First-principles data

When GaAlNP (space group R3m) is calculated with PBE, the frequency of the lowest Γ-point optical mode (negative values denote imaginary frequencies) is 116.4 cm-1.